Computed values

[PET-MAD-S 1.6 (machine-learned potential)] Na5H4F (space group C2/m): atomic volume = 13 A^3/atom
[DFT-PBEsol] Ta5Cu (space group C2/m): atomic volume = 17 A^3/atom
[rVV10] Bi2In2Te3S3 (space group Pm): atomic volume = 30 A^3/atom
[TPSS] Ca4GeTe5 (space group I4): atomic volume = 32 A^3/atom
[DFT-PBEsol] Y3Rh2Sn (space group P4/mmm): atomic volume = 21 A^3/atom
[DFT-PBEsol] In3Ga2P4Sb (space group Cm): atomic volume = 25 A^3/atom
[DFT-r2SCAN] Sc2FeAg (space group P4/mmm): atomic volume = 17 A^3/atom
[DFT-r2SCAN] Sc4Te4Se (space group P-1): atomic volume = 27 A^3/atom